compound & symmetry & theory & remark & result \\
\hline
AsS & Fm$\bar{3}$m & DFT (LDA) & doubtful: it includes the strain energy of another functional's geometry & ΔE relative to C2/c 203.0 meV per atom \\
IrUGe$_{2}$ & Immm & DFT (r2SCAN) & - & N(E) within ~0.4 eV of E$_{F}$ 0.680 states/eV per atom; spin polarisation near the Fermi level 47.02 %; max. atomic spin moment m$_{s}$ 2.415 Bohr magnetons \\